First-principles data

| crystal | space group | functional | remark | excess enthalpy over a mechanical mixture of P1 KPH and P1 KAsH [meV per atom] |
|---|---|---|---|---|
| As3 H4 K4 P1 | P1 | r²SCAN50 | doubtful: it includes the strain energy of another functional's geometry | 2.476 |
| As1 H2 K2 P1 | P1 | RPA@r²SCAN | doubtful: it includes the strain energy of another functional's geometry | 4.085 |